DFT results

Within HSE06 ΔSCF on r2SCAN+rVV10 geometries, a surface Al atom (bonded to 5 O; 1.4 Å below the adsorbate-free surface's top heavy atom) beside the adsorbed product of the step O-H* + WF6 → O-WF5* + HF on hydroxylated alpha-phase Al2O3 (0001) with 15.3 × 10¹⁴ bridging OH groups per cm² (adsorption density 0.73 nm⁻²) (remark: its lab check passed, but had no case like this; its calibration, in a metal, may not carry over; the product may have lower forms) is found to have an Al 2p3/2 binding energy (referenced to the vacuum level of the adsorbate-free surface, calibrated to one measured line) of 77.83 eV.
an isolated system of one neutral nitrogen atom and one neutral lead atom (lowest electronic state found, unrestricted calculation) was studied in scalar-relativistic r2SCAN, where its expectation value of the total spin-squared operator S² at r = 0.2 Å equals 0.75, its expectation value of the total spin-squared operator S² at r = 0.25 Å equals 0.76, its expectation value of the total spin-squared operator S² at r = 0.3 Å equals 0.75, its expectation value of the total spin-squared operator S² at r = 0.35 Å equals 0.75, its expectation value of the total spin-squared operator S² at r = 0.4 Å equals 0.75 and its expectation value of the total spin-squared operator S² at r = 0.45 Å equals 0.76.
A Zn atom (bonded to 5 O; 3.80 Å from the defect) at an O vacancy holding two H (charge 0; as two H on metals; the missing O was bonded to 2 In and 2 Ga; nearest metals Ga at 1.8 Å, In at 2.1 Å, Ga at 2.4 Å, In at 2.5 Å and In at 3.6 Å) in amorphous InGaZnO4 generated with a cooling rate of 270 K/ps was studied in r2SCAN (remark: not checked against measurements; a learned potential made the glass; with the core hole its sign may differ), where its Zn 1s binding energy shift in the initial-state approximation, relative to the Zn mean in the pristine film equals 0.11 eV and its initial-state Zn 1s core-level binding energy shift relative to the same atom in the defect-free structure equals 0.22 eV.
Within ωB97M-V//ωB97X-D3(BJ), gaseous TeF3⁻ (anion of: tellurium trifluoride) is found to have a spin multiplicity of the lowest electronic state of 1.
gaseous GaH2(PH3) (name: dihydrido(phosphine)gallium) was studied in binary-encounter-Bethe (BEB) theory on Hartree-Fock orbitals with an ωB97M-V threshold (remark: not checked against measurements), where its total electron-impact ionization cross section Q_ion(50 eV) equals 8.90 Å², its total electron-impact ionization cross section Q_ion(70 eV) equals 8.97 Å², its total electron-impact ionization cross section Q_ion(100 eV) equals 8.40 Å², its total electron-impact ionization cross section Q_ion(200 eV) equals 6.42 Å², its total electron-impact ionization cross section Q_ion(500 eV) equals 3.79 Å² and its total electron-impact ionization cross section Q_ion(1000 eV) equals 2.35 Å².
the gas-phase reaction FeH(CO)3⁻ → Fe(CO)3⁻ + H was studied in ωB97M-V//ωB97X-D3(BJ) (remark: not checked against measurements; the double hybrid and the other functionals disagree; a ground state's spin is unsure), where its dissociation energy D_0 equals 2.83 eV.
O-doped monolayer MoS2, O substituting for S at 11.5 nm⁻² (surface area of 1.40 nm² per cell) was studied in HSE06//r2SCAN+rVV10, where its ΔE_vac vs. the unmodified surface (referenced to the potential deep in the slab) equals 1.70 eV.
Within r2SCAN ΔSCF, a Zn atom (neighbours O at 1.88, 1.96 and 1.97 Å; H at 1.68 Å; nearest metal Zn at 2.88 Å; 1.68 Å from the defect) at an O vacancy holding two H (charge 0; as two H on metals; the missing O was bonded to 3 In; nearest metals In at 2.0 Å, In at 2.2 Å, In at 2.5 Å, Zn at 2.6 Å and In at 3.6 Å) in In-Ga-Zn oxide (amorphous, 3:1:1 metal atomic ratio) (remark: not checked against measurements; a learned potential made the glass) is found to have an E_B(Zn 2p) − ⟨E_B(Zn 2p, defect-free film)⟩ of -0.21 eV.
Within r2SCAN on HSE06 geometries, Fe_Hf in monoclinic HfO2 (charge 0, spin 2, about C1 symmetry, nucleus: O with 1 Fe at 2.03 Å and 3 Hf at 2.18 to 2.30 Å, 2.03 Å from the atom with the most spin) (remark: the ground state is unsure) is found to have an electric quadrupole interaction constant eQV_zz/h of O-17 of -3.98 MHz and a Voronoi spin population of the atom of -0.004 electrons.
A nearest-neighbor H_i–H_i pair in HfZrO4 (Pc) (polar orthorhombic phase, Hf and Zr in alternate (001) planes, charge -1, spin 1/2, about C1 symmetry, nucleus: Zr with 1 H at 2.10 Å and 7 O at 2.10 to 2.37 Å, with the most spin) was studied in HSE06 (remark: hardly checked against measurements for such a metal; this charge is never the stable one; the orbital term is left out, and may be large; the isotropic part lacks core polarization), where its anisotropic component (A∥ − A_iso)/2 of the ⁹¹Zr hyperfine tensor equals -8.41 MHz.
RuCp2 adsorbed on GaN(0001), with NH2 on three in four of the top Ga atoms and NH3 on the rest (adsorbed as the whole molecule, 0.95 per square nanometre) was studied in HSE06-D3//r2SCAN+rVV10 (remark: not checked against measurements; the slab has an unscreened polarization field), where its E_ads (negative for stable adsorption) equals -0.57 eV.
Within transition-state theory with Eckart tunneling on PW6B95-D3(BJ)//ωB97X-D3(BJ), the ligand redistribution VOCl3(g) + Si2H6(g) → VH(O)Cl2(g) + SiH3SiH2Cl(g) (remark: not checked against measurements) is found to have a log₁₀ of the rate coefficient in cm³ molecule⁻¹ s⁻¹ at 100 °C in the high-pressure limit of -27.2, a log₁₀ of the rate coefficient in cm³ molecule⁻¹ s⁻¹ at 200 °C in the high-pressure limit of -24.5, a log₁₀ of the rate coefficient in cm³ molecule⁻¹ s⁻¹ at 300 °C in the high-pressure limit of -22.7 and a log₁₀ of the rate coefficient in cm³ molecule⁻¹ s⁻¹ at 400 °C in the high-pressure limit of -21.4.
Within HSE06, V_O + F near the interface of a-Al2O3 on a-InGaZnO4 (1.5 Å deep in a-InGaZnO4, measured from interface 1) (remark: one site in one model; a nearby site is lower; a lower state of another sort isn't counted; a lower structure may be missing; not checked against measurements) is found to have a F dissociation energy to interstitial F 6.3 Å into a-InGaZnO4, E_F at the VBM of a-InGaZnO4 of -0.67 eV and a F dissociation energy to interstitial F 6.3 Å into a-InGaZnO4, E_F at mid-gap of a-InGaZnO4 of 1.95 eV.
the CH3CC* → CH2CC* + H* step on the Si-terminated RhSi(011) slab (MnP prototype, axes b < a < c) was studied in harmonic transition-state theory on rev-vdW-DF2 (remark: this method missed its lab check on barriers), where its log10 of the forward rate coefficient in s⁻¹ at 200 °C equals -4.3, its log10 of the forward rate coefficient in s⁻¹ at 300 °C equals -1.3, its log10 of the forward rate coefficient in s⁻¹ at 400 °C equals 0.9 and its log10 of the site-normalized backward rate constant in s⁻¹ at unit coverages, 300 °C equals 5.1.
The (101) surface of Al3Ta (I4/mmm) (outer planes as cut: Ta/Al/Al/Al at depths of 0.0/0.9/1.8/2.6 Å, axes: 3.8 × 3.8 × 8.6 Å) was studied in RPBE//rev-vdW-DF2 (remark: not checked against measurements), where its electron work function equals 3.2 eV. Experiment gives Al3Ta (phase not stated) a work function of 3 eV (1500 K, approximate).
Within r2SCAN with semicore states, a Zn atom (bonded to 4 O at 1.96 to 2.08 Å) in In-Ga-Zn oxide (amorphous, 3:1:2 metal atomic ratio) (non-defective cell, melt-quench realization 1) (remark: such values missed their lab check; a learned potential made the glass) is found to have a ⁶⁷Zn NQCC (C_Q) of 19.3 MHz.